Computed values

When Sr₂HfPbO₆ (space group Amm2) is calculated with PBE (remark: doubtful: it includes the strain energy of another functional's geometry), the formation energy is -2.5 eV/atom.
When Mg2Sn3O5 (space group R3m) is calculated with r2SCAN (remark: doubtful: it includes the strain energy of another functional's geometry), the formation energy is -1.6 eV/atom.
We ran PBE on Zn₂SSe (space group P-4m2) and found that its formation energy is -0.8 eV/atom.
When CuAlMo₂O₈ (space group P2) is calculated with PBEsol, the formation energy is -2.0 eV/atom.
When PbZrO₂Se (space group P4/mmm) is calculated with PBE, the formation energy is -1.8 eV/atom.
We ran PET-MAD-S 1.6 (machine-learned potential) on InNbS₄ (space group R-3m) and found that its formation energy is -0.7 eV/atom.
We ran PBE on PbAs₂S₄ (space group Pnma) and found that its formation energy is -0.2 eV/atom.
When SrAl₂HfO₆ (space group R32) is calculated with r2SCAN, the formation energy is -3.3 eV/atom.
We ran PBE on Zn₂ZrTiO₆ (space group R-3) (R-3 order with 0% unlike pairs) and found that its formation energy is -2.4 eV/atom.
We ran PBEsol on a sheet of GeSb2SeTe3 and found that its formation energy is -0.1 eV/atom.
We ran PBEsol on TaZrTi₂N₄ (space group C2/m) and found that its formation energy is -1.7 eV/atom.
We ran PET-OMAD-S (machine-learned potential) on NaCl-type BAs and found that its formation energy is 0.8 eV/atom.
When LaMn₂Ni₃ (space group P6/mmm) is calculated with revPBE (remark: doubtful: it includes the strain energy of another functional's geometry), the formation energy is -0.1 eV/atom.
When Ir2PdNiGe4 (space group Pm) is calculated with PBE (remark: doubtful: it includes the strain energy of another functional's geometry), the formation energy is -0.3 eV/atom.
We ran PBEsol on alpha-Ti₃C₂Si and found that its formation energy is -0.9 eV/atom.
We ran PBE on Sc₅AlN₆ (space group P-3m1) (remark: doubtful: it includes the strain energy of another functional's geometry) and found that its formation energy is -1.8 eV/atom.